First-principles data

Crystal & Case & Method & Remark & cut-off frequency below which phonon modes account for 50% of the lattice heat conduction [THz] & MFP at the 50% point of the phonon thermal conductivity accumulation function [nm] \\
\hline
4H-SiC & Na at an interstitial site (Na$_{i}$), 4H polytype, +1 charge state, defect concentration 1×10²⁰ cm⁻³, free-carrier scattering neglected, RTA at 300 K & PBEsol (partly with r²SCAN force constants) + T-matrix and Boltzmann transport & the same calculation in r2SCAN missed its lab check on dopants that give free carriers; the defect's scattering is probably a little low; from a small supercell, whose images affect the defect strongly & 3.9 & 1000 \\